When AgBS2 (I-42d) is calculated with PBEsol on HSE06 bands with spin–orbit coupling (remark: doubtful), the basal-plane hole mobility at 300 K is 35.80 cm²/Vs, the mobility of holes in the c direction at 300 K is 21.33 cm²/Vs, the average hole mobility in the strained plane at 300 K is 35.80 cm²/Vs and the μh (300 K, perpendicular to the strained plane) is 21.33 cm²/Vs.
When ordered Ge0.25Si0.75 (R3m) is calculated with PBEsol on HSE06 bands with spin–orbit coupling, the basal-plane hole mobility at 300 K is 1186 cm²/Vs, the mobility of holes in the c direction at 300 K is 742.7 cm²/Vs, the average hole mobility in the strained plane at 300 K is 1186 cm²/Vs and the μh (300 K, perpendicular to the strained plane) is 742.7 cm²/Vs.
We ran PBEsol on HSE06 bands with spin–orbit coupling on chalcopyrite zinc tin nitride and found that its basal-plane hole mobility at 300 K is 65.60 cm²/Vs, its mobility of holes in the c direction at 300 K is 64.75 cm²/Vs, its hole mobility along the stress direction at 300 K is 64.75 cm²/Vs and its mean hole mobility transverse to the applied stress at 300 K is 65.60 cm²/Vs.
When Al2InP3 (I-4m2) is calculated with PBEsol on HSE06 bands with spin–orbit coupling, the basal-plane hole mobility at 300 K is 179.8 cm²/Vs, the mobility of holes in the c direction at 300 K is 163.0 cm²/Vs, the average hole mobility in the strained plane at 300 K is 179.8 cm²/Vs and the μh (300 K, perpendicular to the strained plane) is 163.0 cm²/Vs.
When Al2GaN3 (P3m1) is calculated with PBEsol on HSE06 bands with spin–orbit coupling, the basal-plane hole mobility at 300 K is 50.50 cm²/Vs, the mobility of holes in the c direction at 300 K is 2.498 cm²/Vs, the hole mobility along the stress direction at 300 K is 2.498 cm²/Vs and the mean hole mobility transverse to the applied stress at 300 K is 50.50 cm²/Vs.
We ran PBEsol on HSE06 bands with spin–orbit coupling on AlN3Sc2 (P-3m1) and found that its basal-plane hole mobility at 300 K is 293.4 cm²/Vs, its mobility of holes in the c direction at 300 K is 746.9 cm²/Vs, its average hole mobility in the strained plane at 300 K is 293.4 cm²/Vs and its μh (300 K, perpendicular to the strained plane) is 746.9 cm²/Vs.
We ran PBEsol on HSE06 bands with spin–orbit coupling on Sc2InAlN4 (R3m) and found that its basal-plane hole mobility at 300 K is 71.17 cm²/Vs, its mobility of holes in the c direction at 300 K is 201.8 cm²/Vs, its average hole mobility in the strained plane at 300 K is 71.17 cm²/Vs and its μh (300 K, perpendicular to the strained plane) is 201.8 cm²/Vs.
We ran PBEsol on HSE06 bands with spin–orbit coupling on Ge2Si (P3m1) (remark: doubtful) and found that its basal-plane hole mobility at 300 K is 2250 cm²/Vs, its mobility of holes in the c direction at 300 K is 1215 cm²/Vs, its average hole mobility in the strained plane at 300 K is 2250 cm²/Vs and its μh (300 K, perpendicular to the strained plane) is 1215 cm²/Vs.
When InAlSb2 (P-4m2) is calculated with PBEsol on HSE06 bands with spin–orbit coupling, the basal-plane hole mobility at 300 K is 685.8 cm²/Vs, the mobility of holes in the c direction at 300 K is 508.3 cm²/Vs, the average hole mobility in the strained plane at 300 K is 685.8 cm²/Vs and the μh (300 K, perpendicular to the strained plane) is 508.3 cm²/Vs. When Al0.5In0.5Sb (alloy, F-43m) is measured, the hole mobility is 80 cm²/(V s) (298 K). When In0.5Al0.5Sb (alloy, F-43m) is measured, the hole mobility is 80 cm²/(V s) (298 K, p-type).
We ran PBEsol on HSE06 bands with spin–orbit coupling on Mg2SeTe (R3m) and found that its basal-plane hole mobility at 300 K is 53.78 cm²/Vs, its mobility of holes in the c direction at 300 K is 2.338 cm²/Vs, its average hole mobility in the strained plane at 300 K is 53.78 cm²/Vs and its μh (300 K, perpendicular to the strained plane) is 2.338 cm²/Vs.
When ordered Ga0.5Al0.5N (R-3m) is calculated with PBEsol on HSE06 bands with spin–orbit coupling, the basal-plane hole mobility at 300 K is 40.30 cm²/Vs, the mobility of holes in the c direction at 300 K is 21.70 cm²/Vs, the hole mobility along the stress direction at 300 K is 21.70 cm²/Vs and the mean hole mobility transverse to the applied stress at 300 K is 40.30 cm²/Vs. Experimentally, Ga0.5Al0.5N (alloy, wurtzite, P63mc) has a hole mobility of 2.7 cm²/(V s) (film, 2.2e+17 carriers per cm³, p-type, Mg-doped, on AlN/sapphire template).
When AlB2N3 (I-4m2) is calculated with PBEsol on HSE06 bands with spin–orbit coupling, the basal-plane hole mobility at 300 K is 93.71 cm²/Vs, the mobility of holes in the c direction at 300 K is 73.66 cm²/Vs, the average hole mobility in the strained plane at 300 K is 83.68 cm²/Vs and the μh (300 K, perpendicular to the strained plane) is 93.71 cm²/Vs.
When GeSi7 (I-42m) is calculated with PBEsol on HSE06 bands with spin–orbit coupling (remark: doubtful), the basal-plane hole mobility at 300 K is 756.9 cm²/Vs, the mobility of holes in the c direction at 300 K is 760.7 cm²/Vs, the average hole mobility in the strained plane at 300 K is 756.9 cm²/Vs and the μh (300 K, perpendicular to the strained plane) is 760.7 cm²/Vs.
When MoN2Zn (P63/mmc) is calculated with PBEsol on HSE06 bands with spin–orbit coupling, the basal-plane hole mobility at 300 K is 69.09 cm²/Vs, the mobility of holes in the c direction at 300 K is 67.39 cm²/Vs, the average hole mobility in the strained plane at 300 K is 69.09 cm²/Vs and the μh (300 K, perpendicular to the strained plane) is 67.39 cm²/Vs.
When BeS2Zn (P3m1) is calculated with PBEsol on HSE06 bands with spin–orbit coupling, the basal-plane hole mobility at 300 K is 56.05 cm²/Vs, the mobility of holes in the c direction at 300 K is 35.17 cm²/Vs, the hole mobility along the stress direction at 300 K is 56.05 cm²/Vs and the mean hole mobility transverse to the applied stress at 300 K is 45.61 cm²/Vs.